{"compound": "BaPdGa", "system": "slab model of the (110) surface, about 10 Å thick (on the ordered crystal's own axes), with Ca for the outermost Ba", "method": "PBEsol", "mean distance to the nearest neighbour [Å]": 2.636, "height between the outermost atoms [Å]": 8.065, "distance from a replaced site to the nearest atom of the rest of the film [Å]": 2.720}
{"compound": "InAl4PSb4", "space_group": "I-4", "method": "PET-OMAD-S (machine-learned potential)", "shear modulus (Hill average) [GPa]": 26.93, "Young's modulus (Hill average) [GPa]": 69.21, "elastic constant C11 [GPa]": 83.34, "elastic constant C12 [GPa]": 35.21, "elastic constant C13 [GPa]": 41.76, "elastic constant C33 [GPa]": 78.28}